Calculated properties

## Al at the (221)[11̄0] Σ9 STGB of fcc Rh, substituting for Rh, 2.31 solute atoms per nm²
PBEsol + Landauer transport results
remark: the same calculation in r2SCAN missed its lab check on pure metals' clean boundaries; may not be converged
RA_doped − RA_clean: 0.124 fΩ m²
Sharvin-corrected specific resistance: 0.531 fΩ m²
average reflection probability R: 54.4 %
Landauer G/A: 1.024 ×10¹⁵ S/m²

## gaseous IrCl2(NH2), name: amidodichloroiridium
binary-encounter-Bethe (BEB) theory on Hartree-Fock orbitals with an ωB97M-V threshold results
remark: not checked against measurements; Hartree-Fock's electronic state may differ from DFT's
total electron-impact ionization cross section at the peak: 14.1 Å²
electron energy at the ionization cross section maximum: 75 eV

## gaseous Cu(acac), name: (acetylacetonato)copper
binary-encounter-Bethe (BEB) theory on Hartree-Fock orbitals with an ωB97M-V threshold results
remark: not checked against measurements; its ionization threshold is unsure; Hartree-Fock's electronic state may differ from DFT's
total electron-impact ionization cross section at the peak: 16.3 Å²
electron energy at the ionization cross section maximum: 94 eV

## cleavage of hydrogen from surface-bound CH₂NH, with CHNH and H both staying adsorbed, on Al₃Ta(110) terminated by aluminum
RPBE//rev-vdW-DF2 results
forward activation barrier from the adsorbed reactant: 0.94 eV
transition-state level on the energy profile, with the gas-phase reactant as zero: 0.14 eV

## NiAs-type IrSn, (0001) top surface, current in that plane and perpendicular to [11-20], single crystal with fully diffuse surfaces
r²SCAN + a Boltzmann size-effect model results
remark: not checked against measurements; its bulk resistivity comes from a calculation that missed its lab check
ρ(295 K) of a square wire, w = h = 5 nm: 26.9 uOhm cm
ρ(295 K) of a square wire, w = h = 10 nm: 17.2 uOhm cm
ρ(295 K) of a square wire, w = h = 20 nm: 12.4 uOhm cm

## TiN(111) terminated by a full O overlayer where the next N plane would sit, with one H per three O, reaction Mo(CO)6 → Mo(CO)5* + CO, 0.93 nm² cell
r²SCAN+rVV10 results
remark: not checked against measurements
reaction energy from the separated reactants to the adsorbed products: -0.03 eV
reaction energy from the separated reactants to the separated products: 0.31 eV
desorption energy of the gaseous by-product: 0.34 eV

## BF₃ on the hydroxylated (0001) surface of hexagonal La₂O₃ carrying 10.0 OH groups per nm², coverage 0.83 per nm², intact
ωB97M-V//r²SCAN+rVV10 results
remark: not checked against measurements; one of several forms of this termination; the surface is metastable, as it has a lower form
adsorption energy, negative when adsorption is favourable: -2.42 eV

## Si(100) 2×1 with both atoms of every dimer bearing one H, etch step (*Ge)2(*SiH)SiF + HF(g) → (*Ge)(*SiH)SiF2 + *GeH (HF breaking the Si-Ge back bond; Ge in place of two of the site's Si neighbours), 1.18 nm² cell
r²SCAN+rVV10 results
remark: this method missed its lab check on barriers
forward activation barrier starting from the adsorbed reactant: 1.47 eV
energy of the TS referenced to the separated reactants: 1.10 eV
reverse barrier: 1.86 eV